At the HSE06 level, V_Si near the SiO₂/Si₀.₇₅Ge₀.₂₅(001) interface (Si₀.₇₅Ge₀.₂₅ pseudomorphic to Si) (3.3 Å into the Si0.75Ge0.25 from interface 2, at a site bonded to 1 Ge + 3 Si, Fermi level at the VBM of Si0.75Ge0.25, against Si) (remark: one site in one model; a nearby site is lower; a lower state of another sort isn't counted; not checked against measurements) shows a formation energy (charge 0) of 3.10 eV.
At the r²SCAN ΔSCF level, an O atom (neighbours Zn at 1.98 Å (which has 4 O), In at 2.06 Å (5 O), In at 2.07 Å (5 O), In at 2.48 Å (6 O); 2.63 Å from the defect) at an O vacancy holding one H (charge +1; as H on metal; the missing O was bonded to 3 In and 1 Ga; nearest metals Ga at 1.9 Å, In at 2.2 Å, In at 2.4 Å, In at 2.6 Å and Zn at 3.3 Å) in amorphous InGaZnO4 of low density (5.53 g/cm³) (remark: not checked against measurements; a learned potential made the glass; includes a lasting rearrangement of the glass; without the cell's charged background, about 0.2 eV higher per unit of positive charge) shows a core-level O 1s binding-energy shift (relative to its element's mean in the defect-free film) of -0.06 eV.
According to r²SCAN+rVV10//rev-vdW-DF2, CH3CCHC(CH)O adsorbed on Mo(321) (remark: the same calculation in rev-vdW-DF2 missed its lab check) has a formation energy (against CH4(g), H2O(g) and H2(g)) of 3.38 eV.
According to HSE06, a Ga monovacancy (V_Ga) in GaN (most stable configuration of each charge state) (remark: the spin is unsure; not checked against measurements) has a transition level above the valence band top at a hydrostatic volume change of -1.5% (0/-1) of 1.466 eV, a transition level above the valence band top at a hydrostatic volume change of +1.5% (0/-1) of 1.452 eV, a transition level above the valence band top at -2% biaxial strain in the (001) plane (0/-1) of 1.366 eV, a transition level above the valence band top at +2% biaxial strain in the (001) plane (0/-1) of 1.382 eV, a transition level above the valence band top at -1% strain under uniaxial stress along [100] in the most favourable orientation (0/-1) of 1.409 eV and a transition level above the valence band top at +1% strain under uniaxial stress along [100] in the most favourable orientation (0/-1) of 1.434 eV.
At the transition-state theory on rev-vdW-DF2//r²SCAN+rVV10 level, the reaction AlMe3 → AlMe2* + Me* (AlMe3 = trimethylaluminium) at a full inhibitor layer of aniline (bound by aniline → C6H6N* + ½ H2; 1.9 per nm²), less one molecule per cell, on bare (0001) face of ruthenium (supercell area 1.57 nm², p_gas = 10 Pa) (remark: not checked against measurements; other bonds change too; with estimated vibrations) shows a log10 of the reverse rate constant in s⁻¹ (250 °C) of 10.3 and a log10 of the reaction probability per collision (250 °C) of 0.0.
At the PBE0-D3(BJ)//ωB97X-D3(BJ) level, the WCl₂ + OH dissociation channel of the isolated WCl₂(OH) molecule (remark: not checked against measurements; a ground state's spin is unsure) shows a bond dissociation energy at 0 K of 4.76 eV.
According to r²SCAN+rVV10 on rescaled rev-vdW-DF2 geometries, C in place of one N atom in the top plane of the TiN(100) surface (remark: the same calculation in rev-vdW-DF2 missed its lab check on pure metals; run without spin, though it may be magnetic) has a substitution energy (C taken from gaseous CH4 minus 2 H2, N returned to gaseous NH3 minus 3/2 H2) of 2.10 eV and a segregation energy (from the like site 4.3 Å deep, negative if this site is favored) of 0.18 eV.
According to PBEsol, the band of the bend of GeH bonded to Ge and two Si (2 modes per cell) at the reacting site after the step Si-H* + Hf(NMe2)4 → Si-Hf(NMe2)3* + HNMe2 on H-saturated Si₀.₅Ge₀.₅(100)-(2×1) with one H per dimerized surface atom (1.2 nm² surface cell) (remark: not checked against measurements; one random arrangement of the alloy; the product may have lower forms; rough, from few k-points) has an infrared intensity (per cell, summed over both in-plane directions) of 580 km/mol.
At the ωB97X-D3(BJ) level, gaseous Ru(CO)3(NH3)⁺ (doublet, cation of: amminetricarbonylruthenium) shows a Hirshfeld charge on the Ru atom of 0.39 e, a least positive Hirshfeld charge on one carbonyl ligand of 0.06 e, a most positive Hirshfeld charge on one carbonyl ligand of 0.11 e, a Hirshfeld charge on the ammine ligand of 0.33 e, a Hirshfeld spin population on the Ru atom of 0.97 and a lowest Hirshfeld spin population on one carbonyl ligand of 0.00.
According to HSE06, AlN (wurtzite), B content 8.33% and Gd content 8.33% of cation sites (fully relaxed, single Al₄₀B₄Gd₄N₄₈ SQS) has a longitudinal sound speed along c at open circuit of 9.48 km/s.
At the PBE0-D3(BJ) level, gaseous GaCl shows a Ga-Cl distance (centre to ligand) of 2.215 Å, an intrinsic atomic orbital charge on the central Ga of 0.38 e and a Bader charge on the central Ga of 0.66 e.
At the r²SCAN+rVV10 level, the ligand transfer F* + TiCl4 → Cl* + TiFCl3, which hands Cl to a top Al atom (originally bonded to 5 F) on five-coordinate site of α-AlF₃(011̄2) (1.92 nm² supercell) (remark: the saddle may be that of another motion) shows a Bader charge of the reacting Al atom at the transition state of 2.63 e, a Bader charge of the reacting F atom at the transition state of -0.76 e, a Bader charge of the reacting Ti atom at the transition state of 2.11 e and a Bader charge of the reacting Cl atom at the transition state of -0.81 e.